r2SCAN+rVV10 predicts that IrSCl (Pmmn) has an exfoliation energy of 18.2 meV/Å².
vdW-DF3-opt2 predicts that orthorhombic LuSe₂S (Cmcm) has an exfoliation energy of 24.8 meV/Å².
r2SCAN+rVV10 predicts that pašavaite (Pb₂Pd₃Te₂) has an exfoliation energy of 36.4 meV/Å².